formula & symmetry & method & remark & DOS within ~0.2 eV of EF [states/eV per atom] & spin polarisation of the electronic states near the Fermi level [%] & max. atomic spin moment ms [μB] \\
\hline
FeMg6Ge2 & P-62m & HSE03 & doubtful: the run may have ended in a false, metastable or unconverged electronic or spin state & 0.371 & -11.95 & 2.932 \\